First-principles data

Within HSE, the chromium interstitial (Cr(i)) in cubic BAs (zero net charge) (remark: from a small supercell, whose images affect the defect strongly) is found to have a d(Cr–B) for the 4 closest B atoms of 2.09 Å, a longitudinal force constant ΦL(Cr–B) for the 4 B atoms nearest to Cr of 3.3 eV/Å², a d(Cr–As) for the 6 closest As atoms of 2.48 Å and a longitudinal force constant ΦL(Cr–As) for the 6 As atoms nearest to Cr of 6.8 eV/Å².